DFT results

[ωB97M-V/SMD//B3LYP-D4 with 12 explicit outer waters plus a DLPNO-CCSD(T) correction found without them] aqueous half-reaction [Pd(OH)2(H2O)4]²⁺ + 2 e⁻ ⇌ [Pd(OH)2(H2O)2] + 2 H2O (remark: the method's mean absolute error on like measurements is 0.09 V; a structure keeps a stray imaginary mode): E° vs SHE = 1.40 V
[PBEsol ΔSCF on r2SCAN geometries] 2H-tungsten diselenide [P63/mmc], tungsten–selenium divacancy, 2H polytype, at the measured lattice, charge 0, atom: W with 5 Se at 2.41 to 2.59 Å and 1 W at 2.90 Å, 2.4 Å from the defect (remark: such values missed their lab check, which had only other elements): change in tungsten 4f binding energy from its perfect-crystal value = 0.00 eV
[DFT-HSE06] monoclinic zirconia, Zr monovacancy, charge -3, spin 1/2, about C1 symmetry, nucleus: O with 2 Zr at 1.92 to 1.96 Å, 2.86 Å from the atom with the most spin (remark: this charge is never the stable one): spin-up minus spin-down p occupation in the atom's PAW sphere = 0.011 electrons
[DFT-r2SCAN] amorphous In-Ga-Zn oxide (In:Ga:Zn = 5:1:6), O atom (bonded to 1 In, 1 Ga and 1 Zn; 2.83 Å from the defect) at an O vacancy holding one H (charge +1; as H on metal; the missing O was bonded to 1 In, 1 Ga and 2 Zn; nearest metals Zn at 1.9 Å, In at 2.0 Å, Ga at 2.9 Å, Zn at 3.5 Å and Zn at 3.6 Å) (remark: not checked against measurements; a learned potential made the glass; includes a lasting rearrangement of the glass; without the cell's charged background, about 0.2 eV higher per unit of positive charge; with the core hole its sign may differ): initial-state O 1s core-level binding energy shift relative to the O average in the defect-free film = -0.21 eV, O 1s binding energy shift in the initial-state approximation, relative to the same atom without the defect = -0.06 eV
[B2GP-PLYP-D3(BJ)//ωB97X-D3(BJ)] gas-phase dissociation TiF2(NMe2)2 → TiF(NMe2)2 + F (remark: not checked against measurements): bond dissociation energy (BDE) at 0 K = 6.22 eV
[DD-r2SCAN] monoclinic hafnium oxide [P21/c], substitutional Sn on the Hf site, minimum-energy configuration at every charge state (remark: not checked against measurements): charge-state transition level (0/2-) referenced to the VBM = 5.22 eV, rate of change with pressure of ET − EV for the (0/-2) level = 53 meV/GPa, pressure coefficient of the (0/-2) transition level relative to the conduction band, as depth below the CBM = -45 meV/GPa
[HSE06 ΔSCF on r2SCAN geometries] alpha-quartz silica [P3221], C interstitial, charge -2, atom: Si with 3 O at 1.64 to 1.67 Å and 1 C at 1.75 Å, 1.8 Å from the defect (remark: such values missed their lab check; the frozen core may make Si's shifts 10 to 20% too large): change in silicon 2p binding energy from its perfect-crystal value = -3.36 eV
[r2SCAN on r2SCAN+rVV10 geometries] 2H-MoSe2 (P63/mmc) with a substitutional As_Se density of 3.2×10²⁰ cm⁻³ (1% of the Se sublattice), layered bulk, ordered array of neutral dopants, undoped r2SCAN+rVV10 cell (remark: not checked against measurements): SOC-induced change in E_VBM − EF (undoped host, rigid-band approximation, same hole concentration) = 0.001 eV
[ωB97M-V/SMD//B3LYP-D4] the aqueous cleavage of the Si-N bond of Si(NH2)3-NH2 (a cluster model of silicon nitride) by HF with acetic acid, 3 further explicit waters, etchant at 1 mol/L, its parts already together, associative path (remark: this method missed its lab check): electronic energy ΔE of the product complex referenced to the free reactants = -198.8 kJ/mol
[DFT-r2SCAN] wurtzite GaN with Sc on 33.3% of the cation sites, with the dopants filling whole columns along c, stress-free, Ga32Sc16N48 cell: a lattice parameter = 3.304 Å, c = 5.208 Å
[ωB97M-V//ωB97X-D3(BJ)] gaseous Ir(iPr-amd)(CO)⁻, anion of: carbonyl(N,N'-diisopropylacetamidinato)iridium: lowest-energy spin multiplicity = 2
[DFT-r2SCAN] wurtzite GaN with Sc on 37.5% of the cation sites, stress-free, one quasi-random Ga30Sc18N48 cell, single domain (remark: not checked against measurements): piezoelectric stress constant e33 = 1.72 C/m2, piezoelectric stress constant e31 = -0.52 C/m2, piezoelectric stress constant e15 = -0.23 C/m2, e31,f = -1.49 C/m2